HfSi (Pnma), 0.2 at.% excess Hf by RPBE + dilute-defect thermodynamics (remark: the same calculation in r2SCAN missed its lab check on diffusion in compounds; a lower path may exist) → effective activation energy for Hf vacancy-mediated diffusion along the a axis at 300 °C (formation + migration) 7.74 eV, effective activation energy for diffusion along a via the Si antisite-vacancy pair at 300 °C (formation + migration) 14.23 eV, effective Ea of diffusion by the divacancy mechanism at 300 °C, a direction, sum of formation and migration energies 5.51 eV, effective diffusion activation energy Ea at 300 °C, Hf self-interstitial mechanism, a direction, sum of formation and migration energies 7.36 eV
Hf2Si (I4/mcm), 0.2 at.% excess Hf by RPBE + dilute-defect thermodynamics (remark: the same calculation in r2SCAN missed its lab check on diffusion in compounds) → Q_eff(V_Hf, ⟂ c, 300 °C) = E_f + Em 6.41 eV
HfSi2 (Cmcm), 0.2 at.% excess Si by RPBE + dilute-defect thermodynamics (remark: the same calculation in r2SCAN missed its lab check on diffusion in compounds; a lower path may exist) → effective diffusion activation energy, Hf vacancy mechanism, c direction, 300 °C, including vacancy formation and migration 5.12 eV, effective activation energy for diffusion along c via the Si antisite-vacancy pair at 300 °C (formation + migration) 3.99 eV, total effective activation energy along c for diffusion by vacancy pairs (divacancies) at 300 °C, formation plus migration 3.18 eV, effective activation energy of Hf interstitial diffusion along the c axis at 300 °C (formation + migration) 7.58 eV